DFT results

interstitial F at the C49-TiSi2(021)/Si(110) interface, areal density 1.19 × 10¹⁴ cm⁻² / HSE06 (remark: another sort of site lies lower; an idealized interface; the same calculation in r2SCAN failed its lab check) / n-SBH shift relative to the undoped interface -0.13 eV
Se in place of Si at the interface of ScSi(010) on Si(001), 0.42×10¹⁴ per cm² / r2SCAN (remark: the Fermi level reaches a band edge; an idealized interface; this method failed its lab check) / n-SBH shift relative to the undoped interface 0.02 eV
Co_Ni at the B-type NiSi2(111)/Si(111) interface, areal density 1.95 × 10¹⁴ cm⁻² / r2SCAN (remark: the Fermi level reaches a band edge; an idealized interface; this method failed its lab check) / n-SBH shift relative to the undoped interface 0.05 eV
(101)-oriented NiGe contact on (111)-oriented germanium, with bismuth substituted for germanium at the interface, areal density 0.9 × 10¹⁴ cm⁻² / r2SCAN (remark: an idealized interface; this method failed its lab check) / n-SBH shift relative to the undoped interface 0.02 eV
In in place of Si at the interface of WSi2(110) on Si(111), 0.49×10¹⁴ per cm² / r2SCAN (remark: an idealized interface; this method failed its lab check) / n-SBH shift relative to the undoped interface 0.07 eV
F in place of O at the interface of Pt(110) on β-Ga2O3(100), 1.89×10¹⁴ per cm² / r2SCAN (remark: a lone dopant may differ; an idealized interface; this method failed its lab check on Si and Ge) / n-SBH shift relative to the undoped interface -0.35 eV
(010)-oriented TiSi contact on (110)-oriented silicon, with boron substituted for silicon at the interface, areal density 0.8 × 10¹⁴ cm⁻² / r2SCAN (remark: an idealized interface; this method failed its lab check) / n-SBH shift relative to the undoped interface 0.02 eV
B_(Ge,Si) at the NiSi0.5Ge0.5(10-1)/Si0.5Ge0.5(111) interface, areal density 1.88 × 10¹⁴ cm⁻² / r2SCAN (remark: the Fermi level reaches a band edge; an idealized interface; this method failed its lab check) / n-SBH shift relative to the undoped interface 0.31 eV
Ge substituting for Ga at the Au(001)/GaAs(001) interface, areal density 1.56 × 10¹⁴ cm⁻² / HSE06 (remark: a coarse k-mesh; an idealized interface; the same calculation in r2SCAN failed its lab check on Si and Ge) / n-SBH shift relative to the undoped interface -0.16 eV
(001)-oriented PdSi contact on (111)-oriented silicon, with phosphorus substituted for silicon at the interface, areal density 0.65 × 10¹⁴ cm⁻² / r2SCAN (remark: a nearly equal site gives another shift; an idealized interface; this method failed its lab check) / n-SBH shift relative to the undoped interface 0.00 eV
Mg in place of Ga at the interface of ErAs(001) on GaAs(001), ending in As, 0.78×10¹⁴ per cm² / r2SCAN (remark: the Fermi level reaches a band edge; an idealized interface; this method failed its lab check on Si and Ge) / n-SBH shift relative to the undoped interface 0.01 eV
In in place of Si at the interface of Al(001) on Si(001), 0.42×10¹⁴ per cm² / r2SCAN (remark: another sort of site lies lower; an idealized interface; this method failed its lab check) / n-SBH shift relative to the undoped interface 0.00 eV